{"formula": "bare Mo(110)", "case": "reaction pyrrole → C4H4N* + H* (by C-H scission), 1.12 nm² cell", "xc": "r2SCAN+rVV10", "transition-state Bader charge of the reacting Mo atom [e]": 0.28, "transition-state Bader charge of the reacting C atom [e]": -0.17, "transition-state Bader charge of the reacting H atom [e]": -0.11}